First-principles data

r2SCAN predicts that hydrogen trapped by the nitrogen vacancy in TiTaN2 in I4_1/amd (H adjacent to 3 Ti and 3 Ta) (remark: the real crystal is probably full of vacancies, unlike this ideal one) has a minimum H-Ti distance of 2.02 Å, a minimum H-Ta distance of 2.03 Å and a distance from H to the nearest ideal N lattice site (vacant) of 0.03 Å.